With DFT-HSE06, we obtain for the La_{Hf} defect in orthorhombic hafnium oxide (HfO2) in Pca2_1, orthorhombic (charge +2, spin 3/2, about C1 symmetry, nucleus: O with 2 Hf at 2.09 to 2.10 Å, 1 O at 2.26 Å and 1 La at 2.44 Å, 4.39 Å from the atom with the most spin) (remark: a lower, rearranged state exists; the ground state is unsure; the defect's images may have set the spin's place; the electron may be partly the host's own) an isotropic ¹⁷O hyperfine constant A_iso of -19.5 MHz, an anisotropic ¹⁷O hyperfine coupling constant b (A∥ = a + 2b) of -24.3 MHz, an electric quadrupole interaction constant eQV_zz/h of O-17 of -7.47 MHz, an asymmetry parameter of the electric-field-gradient (EFG) tensor of 0.22, a net spin within the atom's Voronoi cell of 0.459 electrons and a PAW-sphere s spin population of the atom of 0.010 electrons.

With DFT-HSE06, we obtain for the Ni_{Sn} defect in rutile tin dioxide (charge +1, spin 1/2, about C2v symmetry, nucleus: O with 1 Ni at 1.85 Å and 2 Sn at 2.11 Å, 3.78 Å from the atom with the most spin) an isotropic ¹⁷O hyperfine constant A_iso of 4.88 MHz, an anisotropic ¹⁷O hyperfine coupling constant b (A∥ = a + 2b) of 2.59 MHz, a net spin within the atom's Voronoi cell of -0.009 electrons, a PAW-sphere s spin population of the atom of -0.001 electrons and a p-orbital spin population in the atom's PAW sphere of -0.007 electrons.

Calculations on the (Mg_{Zr}–v_{O}) defect complex in m-zirconia (charge -1, spin 1/2, on the O site with 3 Zr at a mean 2.09 Å, about C1 symmetry, nucleus: O with 2 Zr at 2.00 to 2.03 Å and 1 Mg at 2.13 Å, 3.62 Å from the atom with the most spin) with DD-PBE0 on HSE06 geometries yield an isotropic ¹⁷O hyperfine constant A_iso of -10.8 MHz, an anisotropic ¹⁷O hyperfine coupling constant b (A∥ = a + 2b) of -1.82 MHz, an electric quadrupole interaction constant eQV_zz/h of O-17 of 0.95 MHz and a net spin within the atom's Voronoi cell of 0.028 electrons.

Calculations on the (Na_{Mg}–v_{O}) defect complex in magnesium oxide (MgO) (charge 0, spin 1/2, about C4v symmetry, nucleus: O with 5 Mg at 2.02 to 2.11 Å and 1 Na at 2.21 Å, 4.8 Å from the atom with the most spin, mean of 4 alike) with DD-PBE0 on HSE06 geometries yield an isotropic ¹⁷O hyperfine constant A_iso of -8.77 MHz, an anisotropic ¹⁷O hyperfine coupling constant b (A∥ = a + 2b) of -1.87 MHz, an electric quadrupole interaction constant eQV_zz/h of O-17 of 1.16 MHz and a net spin within the atom's Voronoi cell of 0.011 electrons.

With r²SCAN on HSE06 geometries, we obtain for the (La_{Hf}–v_{O}) defect complex in ordered Hf0.5Zr0.5O2 in Pc, monoclinic (polar orthorhombic phase, Hf and Zr in alternate (001) planes, charge -2, spin 1/2, on the O site with 2 Hf and 1 Zr at a mean 2.11 Å, about C1 symmetry, nucleus: O with 2 Zr at 2.04 to 2.12 Å and 1 Hf at 2.07 Å, 6.22 Å from the atom with the most spin) (remark: in a test radical the isotropic part was over 25% off the all-electron value) an isotropic ¹⁷O hyperfine constant A_iso of -10.1 MHz and an anisotropic ¹⁷O hyperfine coupling constant b (A∥ = a + 2b) of -3.25 MHz.

Calculations on the (Mg_{Al}–Cu_{i}) defect complex in α-alumina (charge +1, spin 1/2, about C1 symmetry, nucleus: O with 4 Al at 1.93 to 2.07 Å and 1 Cu at 1.95 Å, 1.95 Å from the atom with the most spin) with DD-PBE0 on HSE06 geometries yield an isotropic ¹⁷O hyperfine constant A_iso of -34.4 MHz, an anisotropic ¹⁷O hyperfine coupling constant b (A∥ = a + 2b) of -13.3 MHz, an electric quadrupole interaction constant eQV_zz/h of O-17 of 2.38 MHz and a net spin within the atom's Voronoi cell of 0.067 electrons.

Calculations on the (Al_{Si}–Y_{Zr}) defect complex in zircon-type ZrSiO4 (charge -1, spin 1/2, about Cs symmetry, nucleus: O with 1 Si at 1.63 Å and 2 Zr at 2.13 to 2.31 Å, 2.74 Å from the atom with the most spin, mean of 2 alike) with DFT-HSE06 yield an isotropic ¹⁷O hyperfine constant A_iso of -6.58 MHz, an anisotropic ¹⁷O hyperfine coupling constant b (A∥ = a + 2b) of -6.08 MHz, an electric quadrupole interaction constant eQV_zz/h of O-17 of 2.90 MHz, an asymmetry parameter of the electric-field-gradient (EFG) tensor of 0.87, a net spin within the atom's Voronoi cell of 0.032 electrons and a PAW-sphere s spin population of the atom of 0.001 electrons.

Calculations on F on O's site next to Mg on Ti's site in rutile TiO2 in P42/mnm (charge 0, spin 1/2, about C1 symmetry, nucleus: O with 3 Ti at 1.93 to 2.06 Å, 2.69 Å from the atom with the most spin, mean of 2 alike) with PBEsol on HSE06 geometries (remark: this charge is never the stable one) yield an isotropic ¹⁷O hyperfine constant A_iso of -5.54 MHz, an anisotropic ¹⁷O hyperfine coupling constant b (A∥ = a + 2b) of -7.98 MHz, an electric quadrupole interaction constant eQV_zz/h of O-17 of 1.03 MHz and a net spin within the atom's Voronoi cell of 0.050 electrons.

Calculations on the (Mg_{Zn}–Sn_{Zn}) defect complex in zinc oxide (ZnO) (charge +1, spin 1/2, about Cs symmetry, nucleus: O with 4 Zn at 1.96 to 1.99 Å, 3.79 Å from the atom with the most spin) with r²SCAN on HSE06 geometries (remark: probably depends on the cell's size; in a test radical the isotropic part was over 25% off the all-electron value) yield an isotropic ¹⁷O hyperfine constant A_iso of -18.5 MHz and an anisotropic ¹⁷O hyperfine coupling constant b (A∥ = a + 2b) of -0.71 MHz.

With DD-PBE0 on HSE06 geometries, we obtain for the (C_{O}–Ti_{Ga}) defect complex in beta-gallium oxide (charge 0, spin 1/2, on the Ga site with 6 O at a mean 2.00 Å and the O site with 3 Ga at a mean 1.87 Å, about Cs symmetry, nucleus: O with 3 Ga at 1.87 to 2.08 Å and 1 Ti at 2.14 Å, 2.86 Å from the atom with the most spin, mean of 2 alike) (remark: this charge is never the stable one) an isotropic ¹⁷O hyperfine constant A_iso of -3.98 MHz, an anisotropic ¹⁷O hyperfine coupling constant b (A∥ = a + 2b) of -1.84 MHz, an electric quadrupole interaction constant eQV_zz/h of O-17 of -2.56 MHz and a net spin within the atom's Voronoi cell of 0.010 electrons.

Calculations on the Cr_{Ti} defect in tetragonal strontium titanate (charge 0, spin 1, about C1 symmetry, nucleus: O with 1 Ti at 1.89 Å, 1 Cr at 2.01 Å and 2 Sr at 2.65 to 2.67 Å, 2.01 Å from the atom with the most spin) with DD-PBE0 on HSE06 geometries (remark: some of the distortion may be the host's own) yield an isotropic ¹⁷O hyperfine constant A_iso of 1.62 MHz, an anisotropic ¹⁷O hyperfine coupling constant b (A∥ = a + 2b) of -1.46 MHz, an electric quadrupole interaction constant eQV_zz/h of O-17 of -2.21 MHz and a net spin within the atom's Voronoi cell of 0.002 electrons.

With PBEsol on HSE06 geometries, we obtain for the Cu_{Y} defect in C-type yttrium oxide (charge +2, spin 1, on the Y site with 6 O at a mean 2.28 Å, about C1 symmetry, nucleus: O with 1 Cu at 1.90 Å and 3 Y at 2.30 to 2.51 Å, 2.94 Å from the atom with the most spin) (remark: a lower, rearranged state exists) an isotropic ¹⁷O hyperfine constant A_iso of -2.90 MHz, an anisotropic ¹⁷O hyperfine coupling constant b (A∥ = a + 2b) of -5.62 MHz, an electric quadrupole interaction constant eQV_zz/h of O-17 of -6.67 MHz and a net spin within the atom's Voronoi cell of 0.071 electrons.